{"compound": "CsBrF2", "space_group": "Pnnm", "system": "at 8 GPa", "method": "DFT-PBEsol", "mean high-frequency relative permittivity": 3.137, "n_avg (long-wavelength limit, mean over directions)": 1.771}
{"compound": "Ga3AlP2As2", "space_group": "Pmm2, orthorhombic", "method": "AK13", "mean high-frequency relative permittivity": 8.511, "n_avg (long-wavelength limit, mean over directions)": 2.917}